DFT results

(0001)-oriented SrGeWO6 surface [#149], top layer a half-occupied layer of Sr, then 3 O, from the bulk band edges / r²SCAN / electron affinity: 1.84 eV
Sr2Ti6O13 [C2/m], (001) surface, ending in Sr (out of SrTi) over O, from the bulk band edges / r2SCAN+U / electron affinity: 1.93 eV
(11-20)-oriented Sn3BaO4 surface [#190], top layer a half-occupied layer of Sn, then a half-occupied layer of O, a half-occupied layer of Sn and BaO, from the bulk band edges / HSE06 / electron affinity: 1.86 eV
FeSi-type OsSi [P213], (111) surface, ending in half a plane of Os over Si, from the bulk band edges / r²SCAN / electron affinity: 4.56 eV